Computed values

## Ca4NBr5 in C2/m
r2SCAN results
r²SCAN energy gap without spin-orbit interaction: 3.06 eV

## KNaPdCl6 in P312
r2SCAN results
r²SCAN energy gap without spin-orbit interaction: 1.76 eV

## Cs3Sn2I2Cl5 in I4/mmm
r2SCAN results
r²SCAN energy gap without spin-orbit interaction: 1.46 eV

## InF3 in Pnma
r2SCAN results
r²SCAN energy gap without spin-orbit interaction: 4.12 eV
observed: InF3 (R-3c): band gap = 8.2 eV

## CeTeO5 in C2/c
r2SCAN results
r²SCAN energy gap without spin-orbit interaction: 1.62 eV

## Lu2O2(CO3) in Fmm2
r2SCAN results
r²SCAN energy gap without spin-orbit interaction: 4.69 eV

## Fr2LiGaF6 in P-3m1
r2SCAN results
r²SCAN energy gap without spin-orbit interaction: 6.99 eV

## IrSbTe in P2_1/c
r2SCAN results
r²SCAN energy gap without spin-orbit interaction: 0.09 eV

## AgCd2AlO4 in I-42m
r2SCAN results
r²SCAN energy gap without spin-orbit interaction: 0.28 eV

## KCO2N6 in P-1
r2SCAN results
r²SCAN energy gap without spin-orbit interaction: 3.21 eV

## KLaZrO4 in P-42_1m
r2SCAN results
r²SCAN energy gap without spin-orbit interaction: 4.19 eV

## CsKPo in P4/nmm
r2SCAN results
r²SCAN energy gap without spin-orbit interaction: 2.00 eV